DFT results

triclinic Sc3Te2Se2 [P-1, #2], Ga-for-Sc substitution (Ga_Sc) (next to 3 Se and 3 Te), 1 in 12 | HISS | DOS within ~0.4 eV of EF 0.204 states/eV per atom
hexagonal ZnCaGe [P6_3/mmc, #194], neutral missing Ca atom (v_Ca), 24-atom cell | r2SCAN | DOS within ~0.4 eV of EF 0.385 states/eV per atom
tetragonal PdRh3Sr2Ge4 [P-4m2, #115], neutral Ge interstitial (Ge_i), 30-atom cell | HSE06 | DOS within ~0.4 eV of EF 0.406 states/eV per atom
orthorhombic Pt4MgCa2Ge3 [C222, #21], Au-for-Pt substitution (Au_Pt) (site 2 of 3), 1 in 12 | PBEsol (remark: doubtful: the cells may differ in a second way, such as a distortion that only some of them made, so their differences needn't come from the stated change) | DOS within ~0.4 eV of EF 0.506 states/eV per atom